| Compound | Space group | Case | Theory | Remark | Result |
|---|---|---|---|---|---|
| V₂O₃(100) surface | C2/m, no. 12 | 14.9 Å thick layer | r²SCAN | - | density of states within about 0.2 eV of the Fermi level 0.512 states/eV per atom |
| La₂Ni₂Ga | C2/c, no. 15 | - | BEEF-vdW | - | density of states within about 0.2 eV of the Fermi level 0.726 states/eV per atom |
| Mg₄Pt₂GaGe | - | (11-20) film, slab thickness of about 11 Å, indexed in the ordered cell, Mg atoms nearest the surface replaced with Hg | HISS | doubtful | density of states within about 0.2 eV of the Fermi level 0.258 states/eV per atom |
| Co₂Al₃(001) surface | I4/mmm, no. 139 | 14.1 Å thick layer | LDA | - | density of states within about 0.2 eV of the Fermi level 0.410 states/eV per atom; spin polarisation near the Fermi level 29.27 %; largest spin moment on one atom 0.623 μB |